We ran DFT (r2SCAN) on GaIrNi₂ (F4̄3m) and found that its formation energy is -0.2 eV atom⁻¹.
We ran DFT (r2SCAN) on Co24Al5 (I-43m) and found that its formation energy is -0.1 eV atom⁻¹.
We ran DFT (r2SCAN) on AuGaTi (Immm) and found that its formation energy is -0.5 eV atom⁻¹.
We ran DFT (r2SCAN) on Am₂NbO₇Sc (Imma) and found that its formation energy is -3.4 eV atom⁻¹.
We ran DFT (r2SCAN) on Ac3NpO7 (Cmcm) and found that its formation energy is -3.7 eV atom⁻¹.
We ran DFT (r2SCAN) on Ga₄LaY (P6/mmm) and found that its formation energy is -0.8 eV atom⁻¹.
We ran DFT (r2SCAN) on CuHf₄Zn (P4/mmm) and found that its formation energy is -0.2 eV atom⁻¹.
We ran DFT (r2SCAN) on GaGe₂Sr₅ (I4/mcm) and found that its formation energy is -0.6 eV atom⁻¹.
We ran DFT (r2SCAN) on CuPt₂Zn₆ (C2/m) and found that its formation energy is -0.4 eV atom⁻¹.
We ran r2SCAN+U on Np(OH)2Cl (P21/m) and found that its formation energy is -2.2 eV atom⁻¹.
We ran DFT (r2SCAN) on PtTi₅ (Cmmm) and found that its formation energy is -0.4 eV atom⁻¹.
We ran DFT (r2SCAN) on AgGeSr (Imm2) and found that its formation energy is -0.5 eV atom⁻¹.
When InNb₂Ta₂ (C2/m) is calculated with DFT (r2SCAN), the formation energy is 0.0 eV atom⁻¹.
We ran r2SCAN+rVV10 on ordered CsCd₀.₅Zn₀.₅P (Ibam) and found that its formation energy is -0.5 eV atom⁻¹.
When Cd₂I₆Mn (P3̄1m) is calculated with r2SCAN+U+rVV10, the formation energy is -0.8 eV atom⁻¹.
We ran r2SCAN+U+rVV10 on CoCsI₄Rb (P2₁/m) and found that its formation energy is -1.2 eV atom⁻¹.